DFT results

| crystal | space group | case | method | remark | result |
|---|---|---|---|---|---|
| BiCuW2O8 | P-1 | (101) slab, terminated by O over O and O, from the bulk band edges | HSE06 hybrid DFT | - | electron affinity 3.90 eV |
| Mg14CoMnO16 | P4/mmm | neutral vacant Mg site, Wyckoff position 2e at (0, 0.5, 0.5), Mg-rich limit | r2SCAN+U | - | change of net moment 2 μB |
| sinoite (disilicon dinitride oxide) | - | Al-O pair (Al_Si–O_N) | r2SCAN meta-GGA | - | binding energy (positive if they attract) (Al_Si(-1) + O_N(+1) → Al_Si–O_N(0)) 1.53 eV |
| Ti3InN | Pm-3m | isolated Ca solute atom | r2SCAN meta-GGA | it replaces Ti | heat of solution at saturation 1.76 eV; change of volume 9.9 Å³ per solute atom |